Calculations on V_N defect in the interface region of Si₃N₄ on GaN(11̄00) (GaN side of interface 2, depth 3.4 Å, 4 Ga first neighbours) with hybrid DFT (HSE06) (remark: one site in one model) yield a net spin moment (charge state +1) of 0.00 μB and a shortest distance across the vacancy, Ga-Ga (charge state +1) of 3.15 Å.
Calculations on a near-interface Ga vacancy, SiO₂ on the polar faces of Al₀.₂₅Ga₀.₇₅N (5.8 Å deep in Al₀.₂₅Ga₀.₇₅N, measured from interface 1 (metal-polar (0001) face of Al₀.₂₅Ga₀.₇₅N against SiO₂), 4 N neighbours) with hybrid DFT (HSE06) (remark: one site in one model; the defect moves or rebonds away from this site) yield a net spin moment (charge state +2) of 1 μB, a shortest distance across the vacancy, N-N (charge state +2) of 1.40 Å and a largest Hirshfeld spin of one atom, on N (charge state +2) of 0.43 μB.
Calculations on a single F atom on a freestanding 1H-MoS₂ monolayer with one S vacancy in the top surface (at the transition state for permeation) with HSE06-D3(BJ) on r²SCAN+rVV10 geometries (remark: bonds of the sheet break open) yield a net spin moment of 1 μB, a size of the largest atomic moment that opposes the main one (in its PAW sphere) of 0.71 μB, a size of the largest atomic moment (in its PAW sphere) of 0.73 μB and a calculated gap between the filled and empty levels at Γ (in a periodic sheet of 80 atoms) of 0.89 eV.
With hybrid DFT (HSE06), we obtain for a near-interface Ga vacancy, Si₃N₄ on the polar faces of Al₀.₂₅Ga₀.₇₅N (3.2 Å deep in Al₀.₂₅Ga₀.₇₅N, measured from interface 1 (metal-polar (0001) face of Al₀.₂₅Ga₀.₇₅N against Si₃N₄), 4 N neighbours) (remark: one site in one model; the defect moves or rebonds away from this site) a net spin moment (charge state +4) of 1 μB, a shortest distance across the vacancy, N-N (charge state +4) of 1.25 Å and a largest Hirshfeld spin of one atom, on N (charge state +4) of 0.75 μB.
Calculations on interstitial O near the interface of amorphous HfO2 on amorphous InGa3Zn2O8 (0.1 Å into the amorphous HfO2 from interface 2, bonded to 1 Hf + 2 O at charge +2, bonded to 2 Hf + 1 In at charge -2) with hybrid DFT (HSE06) (remark: one site in one model) yield a net spin moment (charge state +1) of 1 μB, a length of the O atom's shortest bond, to O (charge state +1) of 1.289 Å, an intrinsic atomic orbital (IAO) charge of the O atom (charge state +1) of -0.17 e and a largest Hirshfeld spin of one atom, on O (charge state +1) of 0.47 μB.
With hybrid DFT (HSE06), we obtain for Ga_As near the Al₂O₃/As-terminated GaAs(001) interface (9.4 Å into the GaAs from interface 2, the lower As-terminated (001) face of GaAs against Al2O3, at a site bonded to 4 Ga) (remark: one site in one model) a net spin moment (charge state +1) of 1 μB, a length of the Ga atom's shortest bond, to Ga (charge state +1) of 2.417 Å, an intrinsic atomic orbital (IAO) charge of the Ga atom (charge state +1) of -0.01 e and a largest Hirshfeld spin of one atom, on Ga (charge state +1) of 0.23 μB.
With hybrid DFT (HSE06), we obtain for a Si dangling bond (backed by three C) with added OH near the interface of SiO2 on the polar faces of 4H-SiC (model 2) (0.8 Å into the 4H-SiC from interface 1, the Si face, (0001), of 4H-SiC against SiO2) (remark: one site in one model; its depth differs with its charge) a net spin moment (charge state 0) of 0.00 μB.
With hybrid DFT (HSE06), we obtain for a (V_O + 2H) defect near the interface of orthorhombic HfO₂(100) on an amorphous SiO₂ layer (in o-HfO₂, 0.7 Å away from interface 1) (remark: one site in one model; the passivant doesn't stay bonded at the defect; its depth differs with its charge) a net spin moment (charge state +4) of 0.00 μB.
Calculations on interstitial O near the interface of SiO2 on Si(111) (0.6 Å into the Si from interface 1, bonded to 2 Si at charge 0, bonded to 2 Si at charge -2) with hybrid DFT (HSE06) (remark: one site in one model) yield a net spin moment (charge state 0) of 0.00 μB, a length of the O atom's shortest bond, to Si (charge state 0) of 1.622 Å and an intrinsic atomic orbital (IAO) charge of the O atom (charge state 0) of -0.89 e.
Calculations on O-site N near the a-Al₂O₃/a-InGaZnO₄ interface (site in the amorphous InGaZnO₄ film, 6.6 Å off interface 2, bonds to 2 gallium, 1 indium and 1 zinc) with hybrid DFT (HSE06) (remark: one site in one model) yield a net spin moment (charge state +5) of 0.00 μB, a length of the N atom's shortest bond, to O (charge state +5) of 1.220 Å and an intrinsic atomic orbital (IAO) charge of the N atom (charge state +5) of 0.35 e.
Calculations on one Se guest atom on suspended monolayer graphene with a V_2 vacancy in which the 4 rim carbons are replaced by N (at the transition state for permeation) with r²SCAN+rVV10 (remark: the top is no saddle, but the path's highest minimum; the spin state depends on the k-mesh) yield a net spin moment of 0.96 μB.
Calculations on an O vacancy near the interface of Hf₀.₅Zr₀.₅O₂/SiO₂ on Si(001) (2.2 Å inside the a-SiO₂ layer, measured from interface 4 at the lower Si (001) face, site with 2 Si neighbours) with hybrid DFT (HSE06) (remark: one site in one model) yield a net spin moment (charge state +1) of 1 μB, a shortest distance across the vacancy, Si-Si (charge state +1) of 3.13 Å and a largest Hirshfeld spin of one atom, on Si (charge state +1) of 0.63 μB.
Calculations on an O vacancy near the interface of Si2N2O on Si(001) (4.0 Å into the amorphous Si2N2O from interface 1, at a site bonded to 2 Si) with hybrid DFT (HSE06) (remark: one site in one model) yield a net spin moment (charge state +2) of 0.00 μB and a shortest distance across the vacancy, Si-Si (charge state +2) of 4.62 Å.
With RPBE-D3(0) on r²SCAN+rVV10 geometries, we obtain for one F atom on free-standing monolayer 1H-WS2 with two S vacancies, one in each face and as close as they can be (at the transition state for passing through) (remark: bonds of the sheet break open) a net spin moment of 1 μB, a size of the largest atomic moment that opposes the main one (in its PAW sphere) of 0.74 μB and a size of the largest atomic moment (in its PAW sphere) of 0.78 μB.
With hybrid DFT (HSE06), we obtain for S on N's site with added H near the interface of SiO2 on the polar faces of GaN (Ga-face GaN(0001)/SiO₂, interface no. 1, 3.9 Å on the GaN side) (remark: one site in one model) a net spin moment (charge state +2) of 0.00 μB.
With HSE06+D3(BJ), we obtain for a Mo vacancy (V_Mo) close to the interface between amorphous HfO₂ and the underlying monolayer MoS₂ (3.0 Å into monolayer MoS₂ from interface 1, site bonded to 6 S) (remark: one site in one model; the carrier is trapped on other atoms nearby) a net spin moment (charge state -3) of 1 μB, a shortest distance across the vacancy, S-S (charge state -3) of 2.02 Å and a largest Hirshfeld spin of one atom, on Mo (charge state -3) of 0.31 μB.
Calculations on an O vacancy near the interface of amorphous Al2O3 on ZnO(11-20) (2.3 Å into the amorphous Al2O3 from interface 2, at a site bonded to 3 Al) with hybrid DFT (HSE06) (remark: one site in one model) yield a net spin moment (charge state +2) of 0.00 μB and a shortest distance across the vacancy, Al-Al (charge state +2) of 3.27 Å.
Calculations on interstitial In near the interface of amorphous Al2O3 on amorphous InGa3Zn2O8 (3.8 Å into the amorphous InGa3Zn2O8 from interface 1, bonded to 5 O at charge +3) with hybrid DFT (HSE06) (remark: one site in one model; the defect moves or rebonds away from this site) yield a net spin moment (charge state +3) of 0.00 μB, a length of the In atom's shortest bond, to O (charge state +3) of 2.054 Å and an intrinsic atomic orbital (IAO) charge of the In atom (charge state +3) of 1.19 e.
Calculations on a Ge dangling bond (backed by two Ge and one Si) with N in place of the Ge near the interface of SiO2 on relaxed Si0.25Ge0.75(001) (0.5 Å from interface 2 on the Si₀.₂₅Ge₀.₇₅ side) with hybrid DFT (HSE06) (remark: one site in one model) yield a net spin moment (charge state -2) of 0.00 μB, a length of the N atom's shortest bond, to Si (charge state -2) of 1.642 Å and an intrinsic atomic orbital (IAO) charge of the N atom (charge state -2) of -1.06 e.
With hybrid DFT (HSE06), we obtain for a Si vacancy near the interface of Al2O3 on 4H-SiC(0001) (1.4 Å into the 4H-SiC from interface 2, the C face, (000-1), of 4H-SiC against Al2O3, at a site bonded to 4 C) (remark: one site in one model; the defect moves or rebonds away from this site) a net spin moment (charge state +1) of 1 μB, a shortest distance across the vacancy, C-C (charge state +1) of 1.55 Å and a largest Hirshfeld spin of one atom, on C (charge state +1) of 0.46 μB.
With hybrid DFT (HSE06), we obtain for an O vacancy with 2 N in place of 2 O beside it near the interface of amorphous Al2O3 on β-Ga2O3(-201) (1.1 Å into the amorphous Al2O3 from interface 1) (remark: one site in one model; involves a charge at which two N have bonded as N2 or its anion; the defect moves or rebonds away from this site) a net spin moment (charge state +4) of 0.00 μB.
Calculations on O vacancy with added N near the amorphous ZrO₂/amorphous SiO₂ interface (d_int = 1.2 Å (in a-ZrO₂, from interface #1)) with hybrid DFT (HSE06) (remark: one site in one model; the defect moves or rebonds away from this site) yield a net spin moment (charge state +1) of 0.00 μB, a length of the N atom's shortest bond, to O (charge state +1) of 1.464 Å and an intrinsic atomic orbital (IAO) charge of the N atom (charge state +1) of -0.61 e.
With RPBE-D3(0) on r²SCAN+rVV10 geometries, we obtain for one Se atom on free-standing monolayer 1H-WSe2 with two Se vacancies, one in each face and as close as they can be (at the transition state for passing through) (remark: bonds of the sheet break open; changing places with one of the sheet's atoms may be far easier) a net spin moment of 2 μB.
With hybrid DFT (HSE06), we obtain for an oxygen vacancy close to the interface between amorphous SiO₂ and (2̄01) β-Ga₂O₃ (2.9 Å from interface 1 on the β-Ga₂O₃ side, 4-fold Ga-coordinated site) (remark: one site in one model) a net spin moment (charge state -2) of 0.00 μB and a shortest distance across the vacancy, Ga-Ga (charge state -2) of 2.47 Å.
With hybrid DFT (HSE06), we obtain for V_As close to the interface of Al₂O₃ and As-terminated In₀.₅Ga₀.₅As(001) (1.1 Å into the In0.5Ga0.5As from interface 1, the upper As-terminated (001) face of In0.5Ga0.5As against Al2O3, at a site bonded to 1 Al + 1 Ga + 1 In) (remark: one site in one model) a net spin moment (charge state +1) of 0.00 μB and a shortest distance across the vacancy, Ga-In (charge state +1) of 2.96 Å.
Calculations on free-standing graphene with a trivacancy (69-atom periodic sheet) with HSE06-D3(BJ) on r²SCAN+rVV10 geometries yield a net spin moment of 1 μB.
Calculations on N occupying a lattice site of Si with additional H near the interface between a film of Si₄O₅N₂ and its Si(001) substrate (z = 2.1 Å into Si, with z = 0 at interface 1) with hybrid DFT (HSE06) (remark: one site in one model; the passivant doesn't stay bonded at the defect; its depth differs with its charge) yield a net spin moment (charge state +2) of 0.00 μB.
With hybrid DFT (HSE06), we obtain for an As-vacancy defect close to the HfO₂-on-InAs(001) interface (InAs termination: In) (at 8.1 Å into InAs off interface 1, the cation-terminated InAs (001) upper face bordering HfO₂, with bonds to 4 In) (remark: one site in one model) a net spin moment (charge state +3) of 0.00 μB and a shortest distance across the vacancy, In-In (charge state +3) of 5.24 Å.
With DFT (r2SCAN), we obtain for an excess Sr atom in a SiC:H dielectric with 42% H (total cell charge +2, mean over cells of the lowest-energy site) (remark: the glass is a bond-switching model) a net spin moment of 0.0 μB.
Calculations on interstitial H near the interface of Al2O3 on Ge(001) (2.2 Å into the amorphous Al2O3 from interface 2, the lower (001) face of Ge against Al2O3, bonded to 1 O at charge +1, bonded to 1 O at charge -1) with hybrid DFT (HSE06) (remark: one site in one model) yield a net spin moment (charge state +1) of 0.00 μB, a length of the H atom's shortest bond, to O (charge state +1) of 0.959 Å and an intrinsic atomic orbital (IAO) charge of the H atom (charge state +1) of 0.38 e.
With hybrid DFT (HSE06), we obtain for Au adatom on free-standing monolayer TiS₃ (remark: such sites, shapes and spins missed their lab check) a net spin moment (charge +1) of 0.0 μB, a distance from the Au atom to its nearest neighbour, S (charge +1) of 2.30 Å, a height of the Au atom above the sheet's outer atomic plane (charge +1) of 0.63 Å, a Bader charge of the Au atom (charge +1) of 0.14 e, a net spin moment (charge 0) of 1 μB and a distance from the Au atom to its nearest neighbour, S (charge 0) of 2.30 Å.
With DFT (r2SCAN), we obtain for Sb_i in a-Si:H ([H] = 10 at.%) (total cell charge +1, mean over cells of the lowest-energy site) (remark: a learned potential made the glass) a net spin moment of 0.0 μB.